Computed values

crystal  system  method  average bond length lav of In [Å]
wurtzite GaN with In on 16.7% of the cation sites  (0001) film at +2% biaxial strain, one quasi-random Ga40In8N48 cell  r2SCAN+rVV10  2.140